Calculations on antifluorite dipotassium telluride (geometry optimized at the r²SCAN+rVV10 level) with G0W0@r²SCAN yield a theoretical minimum vertical gap between the valence and conduction bands of 4.07 eV.